According to r2SCAN with HSE06 band edges, Sc on K's site in KScO2 (R-3m) (in the growth that favours it most) has a defect formation energy of the +1 charge state for E_F at the valence band edge of -0.47 eV. According to r2SCAN with HSE06 band edges, an O monovacancy in Sm₂CoScO₆ (P2₁/c, no. 14) (4e site, x = 0.33, y = 0.03, z = 0.24, in the growth limit that most favours the defect) (remark: further charges may be stable) has a defect formation energy of the +2 charge state for E_F at the valence band edge of -1.65 eV.